First-principles data

r2SCAN+rVV10 predicts that Ni3Ga2Al in P4/mmm has a volume of 11.7 Å³ per atom. HSE gives the point defect Ba_i^{×} in monoclinic Ba2VPO7 in Cm (33-atom supercell) a calculated widest gap near the Fermi level of 2.417 eV, a calculated gap between filled and empty levels of 2.328 eV, a net spin moment of the cell of 2 μB and a largest spin moment on one atom of 0.741 μB. r²SCAN gives the point defect Mg_Rh (12-fold site) in hexagonal Rh2Al5 in P63/mmc (sublattice concentration 1/8) a density of states within about 0.4 eV of the Fermi level of 0.239 states/eV per atom. PBEsol+DMFT gives Mo substituting for Co in CsCl-type CoSi in Pm-3m (1 in 16) a largest lasting moment of a d shell in the paramagnet of 0.413 μB and a largest instantaneous moment of a d shell of 1.622 μB. PBEsol+D3(BJ) predicts that tetragonal NaAgIn2Te4(100) in I-42m (slab thickness = 16.0 Å) has an ionization potential of 4.63 eV. HSEsol predicts that hexagonal Fe6GeGa in P-6m2 has a density of states within about 0.4 eV of the Fermi level of 0.363 states/eV per atom, a spin polarisation near the Fermi level of -38.60 % and a largest spin moment on one atom of 2.848 μB. GGA-PBEsol gives the point defect Fe_Cu in trigonal Pt7Cu2 in P-31m (sublattice concentration 1/6) a substitution energy of -0.34 eV. HSE gives Cd substituting for Bi in MnBiNbO5 in P1 (1 in 4) (remark: doubtful: the cells may differ in a second way, such as a distortion that only some of them made, so their differences needn't come from the stated change) a lattice constant a of 5.367 Å, a lattice constant b of 7.356 Å, a lattice constant c of 7.238 Å and a change in volume per atom of 0.487 %. SevenNet-0 (machine-learned potential) gives orthorhombic barium metaniobate (BaNb2O6) in Pbam a formation energy of -2.80 eV per atom. MACE-MPA-0 (machine-learned potential) predicts that tetragonal Ta3Nb4CN6 in I4mm has a formation energy of -0.92 eV per atom. r2SCAN+rVV10 predicts that the point defect V_C^{×} (site 1 of 2) in monoclinic Ti8C3N2 in C2/m (26-atom supercell) has a density of states within about 0.4 eV of the Fermi level of 0.590 states/eV per atom. r²SCAN predicts that the point defect Sn_Ta (site 2 of 2) in orthorhombic tantalum(V) nitride (x_Sn = 8.33%) has a lattice constant a of 3.878 Å, a lattice constant b of 10.33 Å, a lattice constant c of 10.32 Å, a mean distance from the doped site to its 6 nearest neighbours of 2.161 Å and a change in volume per atom of 1.033 %. DFT-LDA predicts that Ti3ZnO in Cmcm has a density of states within about 0.4 eV of the Fermi level of 0.768 states/eV per atom. optPBE-vdW gives Re6Fe6Al3Ga in Fmm2 a density of states within about 0.4 eV of the Fermi level of 0.963 states/eV per atom, a spin polarisation near the Fermi level of -12.21 % and a largest spin moment on one atom of 2.269 μB. HSE06+D3(BJ) predicts that Te substituting for Se (site 3 of 4) in In3GaSe4 in R3m (1 in 16) has a calculated widest gap near the Fermi level of 1.140 eV and a calculated gap between filled and empty levels of 1.140 eV. r2SCANh gives the point defect Se_Ge^{×} in tetragonal germanium diselenide (GeSe2) in I-42d (30-atom supercell) a calculated widest gap near the Fermi level of 1.719 eV and a calculated gap between filled and empty levels of 1.719 eV. Experiment gives undoped GeSe2 (amorphous) an optical gap of 2.1 eV (298 K). GGA-PBEsol predicts that the point defect Ge_B in tetragonal CaB2H8 in P42/m (sublattice concentration 1/8) has a net spin moment of the cell of 1 μB and a largest spin moment on one atom of 0.070 μB. HSE predicts that orthorhombic La2WN4(001) in Fddd (slab thickness = 16.4 Å) has a surface energy of 0.97 J/m². GGA-PBEsol predicts that the point defect Si_N (site 1 of 3) in monoclinic InGa3Al2N6 in C2 (sublattice concentration 1/18) has a net spin moment of the cell of 1 μB and a largest spin moment on one atom of 0.194 μB. SevenNet-l3i5 (machine-learned potential) predicts that the point defect Ag_Zn in hexagonal Ti2TaZn6 in P6/mmm (sublattice concentration 1/18) has a substitution energy of 0.64 eV. mBEEF predicts that rhombohedral Mo3N2(10-11) in R-3m (slab thickness = 7.3 Å) has a work function of 4.52 eV. OFR2 gives the point defect V_Nb^{×} in orthorhombic NbSiC2 in Pmn21 (32-atom supercell) a density of states within about 0.4 eV of the Fermi level of 0.280 states/eV per atom. rev-vdW-DF2 gives rhombohedral Hf2ZrTiN4(11-20) in R-3m (slab thickness = 6.3 Å) (remark: doubtful) a density of states within about 0.2 eV of the Fermi level of 0.542 states/eV per atom. GGA-PBEsol predicts that the point defect Si_C (site 3 of 3) in trigonal TaNb5C6 in P-3m1 (sublattice concentration 1/24) has a density of states within about 0.4 eV of the Fermi level of 0.347 states/eV per atom.